Q: What does r2SCAN meta-GGA give for a gallium-on-silicon substitution (8-fold site) in C49 titanium disilicide (12.5% Ga doping, +1.5% biaxial strain in the (010) plane)?
A: The density of states within about 0.4 eV of the Fermi level is 0.276 states/eV per atom.

Q: What does DFT (PBE) give for a neutral Ta vacancy in TaW2N3 (P-6m2) (24-atom cell)?
A: The density of states within about 0.4 eV of the Fermi level is 0.316 states/eV per atom.

Task: estimate the DFT (PBEsol) result for HfZrTiN3 (Fmm2).
Answer: density of states within about 0.4 eV of the Fermi level 0.346 states/eV per atom

Q: What does DFT (PBEsol) give for Sc$_3$MgC (Pm$\bar{3}$m)?
A: The density of states within about 0.4 eV of the Fermi level is 1.003 states/eV per atom, the shear modulus (Hill average) is 49.41 GPa, the Young's modulus (Hill average) is 125.0 GPa, the elastic constant C11 is 134.5 GPa, the elastic constant C12 is 65.73 GPa and the elastic constant C44 is 62.99 GPa.